First-principles data

Within HSE06 hybrid DFT, the Pd interstitial (Pdᵢ) in ZrHfO₄ (P-1, triclinic) (ordered alloy, chemical potentials referenced to the elemental phases) (remark: a lower state may be missing; a hybrid suits this metal reservoir poorly; not checked against measurements) is found to have a midgap formation energy of 3.24 eV, a stable charge state q at midgap EF of 2 e, a defect formation energy at the valence band maximum (q = +3) of -2.48 eV, a defect formation energy at the valence band maximum (q = +2) of -2.21 eV, a defect formation energy at the valence band maximum (q = +1) of 0.81 eV and a defect formation energy at the valence band maximum (q = 0) of 3.94 eV.